Simulation summary

crystal  symmetry  case  method  remark  result  experiment
wurtz-stannite MgCu<sub>2</sub>SiSe<sub>4</sub>  -  -  r2SCAN  without LO-TO splitting  highest zone-center phonon 415 cm⁻¹  -
RbAgC<sub>2</sub>  P4/mmm, tetragonal  -  TASK  -  calculated band gap 3.62 eV  -
barium thioaluminate (BaAl<sub>2</sub>S<sub>4</sub>)  Ama2, orthorhombic  -  r2SCAN  -  density 2.872 g/cm³; mean distance to the nearest neighbour 2.376 Å; lattice constant a 10.52 Å; lattice constant b 11.14 Å; lattice constant c 6.305 Å; mean distance from the S site to its 2 nearest neighbours 2.250 Å  -
ScPd<sub>5</sub>Sb  P4/mmm, tetragonal  -  HSE06  -  formation energy -0.91 eV per atom  -
Cd<sub>2</sub>BeSeTe<sub>2</sub>  P3m1, trigonal  -  EV93  doubtful  mean electronic relative permittivity 7.053; long-wavelength refractive index (mean over directions) 2.656  -
CaAu<sub>2</sub>P<sub>4</sub>  I4/mmm, tetragonal  -  HSE06  -  formation energy -0.19 eV per atom  -
BaMg<sub>2</sub>As<sub>2</sub>O<sub>8</sub>  R-3, rhombohedral  -  r2SCAN  -  volume 13.0 Å³ per atom  -
Au2GeS4Zn  I-42m  -  LDA  -  calculated band gap 0.00 eV  -
WAl<sub>5</sub>  R32, rhombohedral  +3.6% axial strain along [1-100] at fixed cross-section  r2SCAN  -  density of states within about 0.2 eV of the Fermi level 0.247 states/eV per atom; energy relative to the unstrained cell 13.11 meV/atom; uniaxial stress, positive in tension 7.297 GPa  -
BaFCl  P-6m2, hexagonal  -  HSE06+BSE  -  binding energy of the lowest direct exciton 0.777 eV; energy of the lowest bright exciton 5.487 eV; refractive index at 589 nm with excitons 1.827  BaFCl (tetragonal, P4/nmm): refractive index = 1.64 (at 589 nm, single index listed)
Au<sub>3</sub>VTe<sub>4</sub>  P-43m, cubic  -  LDA  -  calculated band gap 0.51 eV  -
RbNa<sub>5</sub>H<sub>6</sub>  P-62m, hexagonal  -  r2SCAN  -  formation energy -0.19 eV per atom  -
RhPt<sub>3</sub>  Pm-3m, cubic  -  HSE06  doubtful  mean Fermi velocity 3.881 10⁵ m/s  -
SrPb<sub>5</sub>S<sub>6</sub>  C2/m, monoclinic  -  optPBE-vdW  -  formation energy -0.98 eV per atom  -
KTlLi<sub>4</sub>Nb<sub>2</sub>S<sub>8</sub>  Pm, monoclinic  -  PBEsol  without LO-TO splitting  highest zone-center phonon 494 cm⁻¹  -
MgYPt<sub>2</sub>Si<sub>2</sub>  P-3m1, trigonal  -  PET-OMat-S (machine-learned potential)  -  elastic constant C44 37.82 GPa; Poisson's ratio (Hill average) 0.326; longitudinal speed of sound in a polycrystal 4.535 km/s; transverse speed of sound in a polycrystal 2.304 km/s; elastic Debye temperature 295.0 K  -